Q: What does PBE+D3 give for MgTe (Fm-3m, cubic)?
A: The elastic constant C11 is 105.4 GPa.

Task: estimate the EAM (force field) result for TaWCo6 (P-6m2).
Answer: elastic constant C11 128.0 GPa, elastic constant C12 388.1 GPa, elastic constant C13 144.1 GPa, elastic constant C33 355.1 GPa and elastic constant C44 47.15 GPa

Task: estimate the MACE-MPA-0 (machine-learned potential) result for Mo3Al5 (P4/mmm, tetragonal).
Answer: elastic constant C11 193.1 GPa, elastic constant C12 219.9 GPa, elastic constant C13 113.6 GPa, elastic constant C33 218.8 GPa and elastic constant C44 71.01 GPa

Task: estimate the DFT-PBEsol result for InBN2 (P3m1, trigonal) (remark: doubtful: the cell is unstable against strain in DFT).
Answer: elastic constant C11 30.46 GPa, elastic constant C12 330.4 GPa, elastic constant C13 110.0 GPa, elastic constant C33 562.8 GPa and elastic constant C44 48.71 GPa

Task: estimate the MACE-MPA-0 (machine-learned potential) result for PbZnSSe (P3m1, trigonal).
Answer: elastic constant C11 61.53 GPa, elastic constant C12 25.30 GPa, elastic constant C13 13.10 GPa, elastic constant C33 33.92 GPa and elastic constant C44 -8.88 GPa

Q: What does DFT-PBE give for CaSb2O6 (Fm-3m) (remark: doubtful)?
A: The elastic constant C11 is 363.1 GPa, the Poisson's ratio (Hill average) is 0.231 and the longitudinal speed of sound in a polycrystal is 7.553 km/s.

Task: estimate the DFT-PBE result for CoV2 (Fm-3m, cubic) (remark: doubtful: the cell is unstable against strain in DFT).
Answer: elastic constant C11 218.3 GPa, elastic constant C12 144.7 GPa and elastic constant C44 -7.71 GPa

Q: What does MACE-MPA-0 (machine-learned potential) give for LaAlO3 (P3m1, trigonal) (remark: doubtful: the cell is unstable against strain in DFT)?
A: The elastic constant C11 is 146.2 GPa, the elastic constant C12 is 106.6 GPa, the elastic constant C13 is 28.78 GPa, the elastic constant C33 is 24.31 GPa and the elastic constant C44 is 31.84 GPa.

Q: What does DFT-PBEsol give for Ti2N (P-3m1, trigonal) (remark: doubtful: the cell is unstable against strain in DFT)?
A: The elastic constant C11 is 379.8 GPa, the elastic constant C12 is 74.10 GPa, the elastic constant C13 is 81.04 GPa, the elastic constant C33 is 372.9 GPa and the elastic constant C44 is -57.02 GPa.

Task: estimate the PET-OMat-S (machine-learned potential) result for Na6CSe (P-6m2).
Answer: elastic constant C11 1.89 GPa, elastic constant C12 46.45 GPa, elastic constant C13 8.36 GPa, elastic constant C33 42.02 GPa and elastic constant C44 5.38 GPa

Task: estimate the DFT-PBE result for cubic ZrO2 (remark: doubtful).
Answer: elastic constant C11 519.9 GPa
Measurements on it find a C11 of 410 GPa (cubic, single crystal).

Q: What does DFT-PBE give for bcc Ru (remark: doubtful: the cell is unstable against strain in DFT)?
A: The elastic constant C11 is 46.19 GPa, the elastic constant C12 is 396.8 GPa and the elastic constant C44 is 177.1 GPa.